Calculated properties

Calculations on HfTiAs (space group P-62m) with PET-OMAD-S (machine-learned potential) yield a minimum optical phonon frequency ω_min at the Γ point (imaginary modes negative) of 90.10 cm-1.
With MACE-MPA-0 (machine-learned potential), we obtain for Mg2HfIn (space group P4/mmm) a minimum optical phonon frequency ω_min at the Γ point (imaginary modes negative) of 107.8 cm-1.
Calculations on Mn3CrS6 (space group R-3, #148) with MACE-MPA-0 (machine-learned potential) yield a minimum optical phonon frequency ω_min at the Γ point (imaginary modes negative) of 126.3 cm-1.
With SevenNet-0 (machine-learned potential), we obtain for copper silver sulfide (space group Cmcm, #63) ((001) plane strained biaxially by -3%, remaining dimensions unchanged) a minimum optical phonon frequency ω_min at the Γ point (imaginary modes negative) of 30.78 cm-1.
With PET-MAD-S 1.6 (machine-learned potential), we obtain for Ge6SSe3Te2 (space group P3m1) a minimum optical phonon frequency ω_min at the Γ point (imaginary modes negative) of 30.81 cm-1.
Calculations on VHf8 (space group I4/mmm, #139) with PET-OMat-S (machine-learned potential) yield a minimum optical phonon frequency ω_min at the Γ point (imaginary modes negative) of -50.23 cm-1.
With LDA, we obtain for VIrCoNi (space group Pmmm) a minimum optical phonon frequency ω_min at the Γ point (imaginary modes negative) of 151.4 cm-1.
Calculations on SrGeF (space group R-3m, #166) with PBEsol+D3 yield a minimum optical phonon frequency ω_min at the Γ point (imaginary modes negative) of 91.30 cm-1.
With MACE-MPA-0 (machine-learned potential), we obtain for Pt3ReDy2Si4 (space group P-4m2, #115) a minimum optical phonon frequency ω_min at the Γ point (imaginary modes negative) of 59.72 cm-1.
Calculations on Ga3PAsSb (space group P3m1, #156) with PBEsol yield a minimum optical phonon frequency ω_min at the Γ point (imaginary modes negative) of 45.26 cm-1.
Calculations on Zn4Ni8Ti2ScZr (space group I4/mmm, #139) with PET-OMat-S (machine-learned potential) yield a minimum optical phonon frequency ω_min at the Γ point (imaginary modes negative) of 66.61 cm-1.
With PET-MAD-S 1.6 (machine-learned potential), we obtain for Ti6Ge2Pt (space group P-62m, #189) a minimum optical phonon frequency ω_min at the Γ point (imaginary modes negative) of 105.5 cm-1.
Calculations on Cu2Sr2SiGe3 (space group Amm2, #38) with PBEsol yield a minimum optical phonon frequency ω_min at the Γ point (imaginary modes negative) of 61.18 cm-1.
With PET-OMat-S (machine-learned potential), we obtain for Co4Cu (space group I4/m, #87) a minimum optical phonon frequency ω_min at the Γ point (imaginary modes negative) of 179.7 cm-1.
With PBEsol, we obtain for Fe4MnV5 (space group P4/mmm, #123) a minimum optical phonon frequency ω_min at the Γ point (imaginary modes negative) of 73.28 cm-1.
With PET-MAD-S 1.6 (machine-learned potential), we obtain for Bi2Sc2Cs2S (space group I4/mmm, #139) a minimum optical phonon frequency ω_min at the Γ point (imaginary modes negative) of 43.63 cm-1.